With ωB97M-V//ωB97X-D3(BJ), we obtain for the ligand-exchange pathway from WOF4 + TiCl4 to WOClF3 + TiCl3F in the gas phase (remark: not checked against measurements) a molar reaction enthalpy ΔrH at T = 298 K of 0.1 kJ/mol, a reaction Gibbs free energy (T = 100 °C, p = 1 bar) of -8.7 kJ/mol, a reaction Gibbs free energy (T = 200 °C, p = 1 bar) of -11.1 kJ/mol, a reaction Gibbs free energy (T = 300 °C, p = 1 bar) of -13.6 kJ/mol and a reaction Gibbs free energy (T = 400 °C, p = 1 bar) of -16.1 kJ/mol.
Calculations on the reaction of Hf(OH)Cl3 with H2O to form Hf(OH)2Cl2 and HCl in the gas phase with CCSD(T)//ωB97X-D3(BJ) (remark: the same calculation in ωB97M-V missed its lab check on transition metals' reaction enthalpies) yield a molar reaction enthalpy ΔrH at T = 298 K of 18.3 kJ/mol.
With PW6B95-D3(BJ)//ωB97X-D3(BJ), we obtain for the formation of Ga(CH3CH)(C2H5)2 and OH from Ga(C2H5)3 and a free O atom via gas-phase abstraction a molar reaction enthalpy ΔrH at T = 298 K of -39.2 kJ/mol.
Calculations on the reaction of MoO2Cl2 with CH3CH2OH to form MoO2(CH3CH2O)Cl and HCl in the gas phase with r2SCAN-D4//ωB97X-D3(BJ) (remark: the same calculation in ωB97M-V missed its lab check on transition metals' reaction enthalpies) yield a molar reaction enthalpy ΔrH at T = 298 K of -2.4 kJ/mol.
Calculations on the gas-phase abstraction Ru(cymene)(chd) + OH → Ru(cyclo[CH2CHCHCHCHCH])(cymene) + H2O (chd: 1,3-cyclohexadiene, cymene: p-cymene) with PBE0-D3(BJ)//ωB97X-D3(BJ) (remark: the same calculation in ωB97M-V missed its lab check on transition metals' reaction enthalpies) yield a molar reaction enthalpy ΔrH at T = 298 K of -129.8 kJ/mol.
With ωB97M-V//ωB97X-D3(BJ), we obtain for the gas-phase reaction of MoCl5 with Al(N(CH3)2)3 giving Mo(N(CH3)2)Cl4 and Al(N(CH3)2)2Cl by ligand exchange (remark: not checked against measurements) a molar reaction enthalpy ΔrH at T = 298 K of -124.3 kJ/mol, a reaction Gibbs free energy (T = 100 °C, p = 1 bar) of -134.4 kJ/mol, a reaction Gibbs free energy (T = 200 °C, p = 1 bar) of -136.5 kJ/mol, a reaction Gibbs free energy (T = 300 °C, p = 1 bar) of -138.5 kJ/mol and a reaction Gibbs free energy (T = 400 °C, p = 1 bar) of -140.5 kJ/mol.
Calculations on the gas-phase ligand exchange SiF(CH3)3 + Al(CH3)3 → Si(CH3)4 + Al(CH3)2F with CCSD(T)//ωB97X-D3(BJ) (remark: not checked against measurements) yield a molar reaction enthalpy ΔrH at T = 298 K of -46.0 kJ/mol.
Calculations on the insertion IrCl3(g) + SiCl2(g) → Ir(SiCl3)Cl2(g) with CCSD(T)//ωB97X-D3(BJ) (remark: the same calculation in ωB97M-V missed its lab check on transition metals' reaction enthalpies; a large T1 diagnostic; strong spin-orbit coupling is left out) yield a molar reaction enthalpy ΔrH at T = 298 K of -314.0 kJ/mol.
With PW6B95-D3(BJ)//ωB97X-D3(BJ), we obtain for the gas-phase abstraction Ir(acac)(cod) + CH3 → Ir(CH3C(O)CHC(CH2)O)(cod) + CH4 (acac: acetylacetonate, cod: 1,5-cyclooctadiene) (remark: the same calculation in ωB97M-V missed its lab check on transition metals' reaction enthalpies) a molar reaction enthalpy ΔrH at T = 298 K of -53.3 kJ/mol.
Calculations on the formation of Al(CH2)(CH3)2 and HBr from Al(CH3)3 and a free Br atom via gas-phase abstraction with CCSD(T)//ωB97X-D3(BJ) yield a molar reaction enthalpy ΔrH at T = 298 K of 42.6 kJ/mol.
With PW6B95-D3(BJ)//ωB97X-D3(BJ), we obtain for the gas-phase oxidative addition Ru(acac)2(CO) + N2H4 → Ru(acac)2(NH2)2(CO) (acac: acetylacetonate) (remark: the same calculation in ωB97M-V missed its lab check on transition metals' reaction enthalpies; a species has a lower, rearranged form) a molar reaction enthalpy ΔrH at T = 298 K of -2.2 kJ/mol.
With r2SCAN-D4//ωB97X-D3(BJ), we obtain for NiCl2(g) + HN(CH3)2(g) → Ni(N(CH3)2)Cl(g) + HCl(g) (remark: the same calculation in ωB97M-V missed its lab check on transition metals' reaction enthalpies) a molar reaction enthalpy ΔrH at T = 298 K of 48.6 kJ/mol.